DFT results

When aqueous [Ti(H3SiO4)2(H2O)4]²⁺ (octahedral, singlet, ligand bound by 2 O, protonated at O ×6; ligand, in any protonation state: silicate) is calculated with ωB97M-V/SMD//B3LYP-D4 with no outer waters, the lowest Wiberg bond order from Ti to the ligand's O is 1.08, the highest Wiberg bond order from Ti to the ligand's O is 1.09, the smallest Wiberg bond order among the Ti–OH2 bonds is 0.35 and the maximum titanium–water bond order (Wiberg) is 0.44.